First-principles data

GaAlSeS (P3m1), -2% equibiaxial strain in (0001)
functional: r²SCAN+D3(BJ)
atomic volume: 22 Å^3/atom

Cu2Ga2Sn (P-3m1)
functional: HSE
atomic volume: 18 Å^3/atom